| formula | symmetry | system | theory | remark | result |
|---|---|---|---|---|---|
| ZrO2:Ge (polar orthorhombic, Pca2_1) with Ge on 6.25% of cation sites and 3.12% of O sites vacant, the vacancies uncompensated | - | zero stress, single Zr30Ge2O62 SQS cell, homogeneous polarization switching with polar and spacer layers interchanged | DFT-r2SCAN | not checked against measurements | switching barrier 47.3 meV per formula unit; energy of the reversed state relative to the start, with the dopants left in place 36.1 meV per formula unit; spontaneous polarization (half the charge switched along c) 38.1 μC/cm² |
| Pbcn ZrO2 (011) slab in vacuum (5 cation layers) | - | bare slab, Miller indices for a 5.0 × 5.6 × 5.2 Å cell | PBEsol on r²SCAN+rVV10 geometries | not checked against measurements; the Pbcn crystal isn't quite a minimum; it may have no barrier to the lower form; only metastable | surface energy (mean of both faces) 1.59 J/m²; energy relative to the bulk monoclinic (P21/c) phase 924.8 meV per cation; magnitude of the difference between its faces' vacuum levels 0.00 eV |
| La_Zr in an amorphous-ZrO2 stack between TiN(001) electrodes carrying 5.2×10¹⁴ additional O per cm² | - | 6-fold O-coordinated site in a-ZrO2, 8.9 Å from the electrode's outermost plane at interface 1, 8.6×10¹³ cm⁻² | LAK | one site in one model; includes a wider rearrangement of the stack; not checked against measurements | formation energy at the electrode's Fermi level (against double hcp La and hcp Zr) 0.66 eV |
| gas-phase reaction e + CH2ClBr → CH2Br + Cl⁺ + 2e | - | - | B2GP-PLYP-D3(BJ)//ωB97X-D3(BJ) | this method's mean absolute error is over its lab check's limit | thermochemical threshold energy at 0 K 16.17 eV |
| reaction MoHCp(CO)3(g) + 1/4 CH3CH(CH3)OH(g) → Mo(s) + 1/4 CH3C(CH3)O(g) + 13/8 CH2CHCCH(g) + 3/2 CO2(g) | - | - | rev-vdW-DF2 | this method missed its lab check, putting depositions too far uphill | electronic reaction energy 2.99 eV; reaction free energy with each gas at 1 bar (200 °C) 1.27 eV; reaction free energy with each gas at 1 bar (300 °C) 0.92 eV; reaction free energy with each gas at 1 bar (400 °C) 0.58 eV |
| β-Si3N4(0001) (NH2: 6.0 nm⁻², NH: 6.0 nm⁻²) | - | band of the N-H stretch of weakly hydrogen-bonded NH bonded to two Si (2 modes per cell) at the reacting site before the step N-H* + MoCl5 → N-MoCl4* + HCl, in-plane cell area of 1.5 nm² | rev-vdW-DF2 | not checked against measurements | infrared intensity (per cell, field normal to the surface) 25 km/mol |
| the reaction SiClN(CH3)2* → N(CH3)2* + SiCl* on Ru/Si-terminated CsCl-type RuSi(110) | - | - | r²SCAN+rVV10//rev-vdW-DF2 | not checked against measurements | reaction energy (each species adsorbed separately) 0.93 eV |
| cubic yttrium oxide | - | Ru incorporated on the Y sublattice (Ru_Y), Wyckoff 8a site, 6-fold coordinated by O, mean neighbour distance 2.28 Å | DD-RSH-CAM | less sure for a partly filled d or f shell; a charge may not be stable; the carriers may be the host's own; the host's gap may be too wide | transition level above valence band (-3/-4) 6.95 eV; transition level below conduction band (-3/-4) 0.14 eV |
| stack of 7 MoSe2 monolayers arranged as AbA BcB CaC AbA BcB CaC AbA | - | stacking order: bottom → top, anions: uppercase | HSE06 on r²SCAN+rVV10 geometries | not checked against measurements | share of the conduction band minimum on layer 4 from the bottom 11 %; share of the conduction band minimum on layer 5 from the bottom 3 %; share of the conduction band minimum on layer 6 from the bottom 1 %; share of the conduction band minimum on layer 7 from the bottom 0.00 % |
| gas-phase reaction SiCl4 + H2O → SiCl3(OH) + HCl | - | - | ωB97M(2)//PBE0-D3(BJ) | - | reaction enthalpy at 298 K -21.2 kJ/mol |
| ZrPtGa | P-62m | r2SCAN structure | PBEsol + Boltzmann transport with a constant relaxation time | the same calculation in r2SCAN missed its lab check on Hall coefficients for a constant mean free path; so anisotropic that a polycrystal's value can lie far from the mean; numerically unsure, as it hardly conducts in one direction | ordinary weak-field Hall coefficient at 295 K (negative if electron-like) (field along a) 1.91 ×10⁻¹⁰ m³/C; ordinary weak-field Hall coefficient at 295 K (negative if electron-like) (field along c) -21.2 ×10⁻¹⁰ m³/C; ordinary weak-field Hall coefficient at 295 K (negative if electron-like) (averaged over directions) -5.81 ×10⁻¹⁰ m³/C |
| zinc-blende InAs | F-43m | - | HSE06 (partly with r²SCAN force constants) + 3- and 4-phonon and isotope scattering | not checked against measurements | mean phonon scattering rate at 300 K (0.5 THz) 2.4 ns⁻¹; mean phonon scattering rate at 300 K (1 THz) 4.0 ns⁻¹; mean phonon scattering rate at 300 K (1.5 THz) 22 ns⁻¹; mean phonon scattering rate at 300 K (2 THz) 88 ns⁻¹ |
| aqueous cleavage of the Hf-O bond of HfF3-OSi(OH)3 (a cluster model of a silicate of Hf) by acid hydrolysis with H3O⁺ | - | 3 extra explicit H2O, [etchant] = 1 M, hydrolysis pathway | ωB97M-V/C-PCM//B3LYP-D4 | this method missed its lab check; the change with temperature is unreliable; the metal has fewer neighbors than in many solids, so may react far more easily than its film; the metal may hold too few waters; ωB97M-V's barriers on metals are below measured ones; forms with a further bridge, which can be much lower, were left out | log10 of the Eyring rate per bond in s⁻¹ (80 °C, 1 mol/L of etchant) 8.1; log10 of the Eyring rate per bond in s⁻¹ (160 °C, 1 mol/L of etchant) 8.9 |
| IGZO | P2/m, no. 10 | defect pair of antisite Ga on the Zn sublattice and a Zn vacancy (Ga_Zn–V_Zn), net charge -1, row-wise ordering of Ga and Zn atoms | DFT-r2SCAN | such values missed their lab check | initial-state O 1s binding-energy shift from the perfect crystal (one atom 1.4 Å from the defect's centre) -0.52 eV; initial-state O 1s binding-energy shift from the perfect crystal (one atom 1.6 Å from the defect's centre) -0.40 eV; initial-state O 1s binding-energy shift from the perfect crystal (mean over 2 atoms 2.8 Å from the defect's centre, the lower in value of 2 sorts there) -1.12 eV; initial-state O 1s binding-energy shift from the perfect crystal (mean over 2 atoms 2.8 Å from the defect's centre, the higher in value of 2 sorts there) -0.17 eV; initial-state O 1s binding-energy shift from the perfect crystal (one atom 3.4 Å from the defect's centre, the lower in value of 2 sorts there) -1.12 eV; initial-state O 1s binding-energy shift from the perfect crystal (one atom 3.4 Å from the defect's centre, the higher in value of 2 sorts there) -0.14 eV |
| uncovered (0001) face of ruthenium | - | band of the Ru-C stretch of CH2 bonded to C and three Ru (mixed with the skeletal bend at Ru bonded to C and 9 Ru; one mode per cell) at the reacting site before the step Et* + H* → C2H6 (earlier: C2H6 dissociates at a bond to H), in-plane cell area of 1.0 nm² | r²SCAN+rVV10 | such values missed their lab check in r2SCAN+rVV10 | harmonic wavenumber 374 cm-1; harmonic wavenumber with D in place of H 351 cm-1 |
| an O vacancy in amorphous In-Ga oxide (In:Ga = 1:1) | - | - | DFT-HSE06 | a learned potential made the glass; not checked against measurements; the RPA puts such levels lower in energy | standard deviation over samples of the transition level (+2/0, between each charge's most stable site) 0.12 eV |
| amorphous multicomponent oxide with In, Ga and Zn cations in a mole ratio of 2:3:1 | - | 12 Zn atoms, pristine structure from quench run 2 | LAK on r²SCAN geometries | such values missed their lab check; a learned potential made the glass | mean size of the quadrupole coupling C_Q of ⁶⁷Zn (over all) 22.1 MHz; mean size of the quadrupole coupling C_Q of ⁶⁷Zn (over the 9 bonded to 4 O) 20.7 MHz; mean size of the quadrupole coupling C_Q of ⁶⁷Zn (over the 3 bonded to 5 O) 26.4 MHz |
| reaction H3PO4 + Si(OH)(NHSiH3)3 → SiH3(NH2) + Si(OH)(NHSiH3)2(OP(O)(OH)2) in water | - | 1 M undissociated species in pure water, implicit solvent only | r²SCAN-D4/SMD//B3LYP-D4 | checked against only a few measurements | Gibbs energy of reaction at 25 °C -40.9 kJ/mol |
| monoclinic HfO2 | P21/c | Sn on Hf's site next to a vacancy of O, on the O site with 3 Hf neighbours at a mean 2.08 Å, net spin 0 μB at charge +2 and 1 μB at charge +1, in a metastable form at charge +2 | DFT-r2SCAN | one charge is never the lowest (negative U) | mass-weighted displacement ΔQ between the charge states (+2/+1) 3.81 amu^½ Å; largest displacement of an atom between the charge states (+2/+1) 0.26 Å |
| cubic BAs | F-43m | P on B's site, charge +1, 1 unpaired electron, no free-carrier scattering, 1e20 defects/cm³ | r²SCAN + T-matrix and Boltzmann transport | this method missed its lab check on dopants that give free carriers; leaves out scattering by the defect's spin or reorientation; rough, as its electronic state depends on the k-points | mean phonon-defect scattering rate (1.5 THz) 4.4 ns⁻¹; mean phonon-defect scattering rate (2 THz) 33 ns⁻¹; mean phonon-defect scattering rate (3 THz) 220 ns⁻¹; mean phonon-defect scattering rate (4 THz) 73 ns⁻¹; mean phonon-defect scattering rate (6 THz) 56 ns⁻¹; mean phonon-defect scattering rate (8 THz) 55 ns⁻¹ |
| single platinum adatom on suspended monolayer MoTe2 (1H polytype) without defects | - | - | RPBE on r²SCAN+rVV10 geometries | the same calculation in r2SCAN+rVV10 missed its lab check | binding energy (at its deepest site, against the free atom, positive if bound) 2.61 eV; energy relative to the free atom (at the transition state for passing through) -1.73 eV |
| α-cristobalite SiO2(101) surface with 4.9 F atoms per nm² | - | recoil ejection of O from the surface, kick 50° from the outward normal at a random open azimuth to the O atom, which has 2 O-Si bonds to the surface and lies 1.42 Å below the highest atom, 1.63 nm² cell at 0 K | r²SCAN molecular dynamics | not checked against measurements; it probably has to squeeze past another atom | threshold recoil energy 13.7 eV; ratio of the threshold recoil energy to the frozen-atom removal energy 1.44 |
| inward diffusion of P at the Ni-terminated δ-Ni2Si(100) surface | - | axes b < a < c, 1.9 P atoms/nm², from its most stable site on the surface to that up to 2.15 Å deep | BEEF-vdW on rescaled rev-vdW-DF2 geometries | not checked against measurements; the saddle leads to a state with a displaced host atom | overall barrier (without zero-point energy) 1.54 eV |
| cleavage of the Si–N bond of the silicon nitride cluster model Si(NHSiH3)2(OH)-NHSiH3 by HF in aqueous solution | - | 3 additional explicit water molecules, 1 M etchant, associative mechanism | r²SCAN-D4/SMD//B3LYP-D4 | this method missed its lab check; ωB97M-V's Si-N barriers are far below those from measured etch rates | Gibbs energy barrier at 25 °C (largest rise from the reactants or any minimum reached first) 44.8 kJ/mol; log10 of the Eyring rate per bond in s⁻¹ (25 °C, 1 mol/L of etchant) 5.0 |